crystal & symmetry & functional & remark & formation energy referenced to the P21/c phases of NaLa2TaO6 and NaLa2TaS6 [meV atom⁻¹] \\
\hline
NaLa2TaS3O3 & #7 & AM05 & doubtful: it includes the strain energy of another functional's geometry & 32.65 \\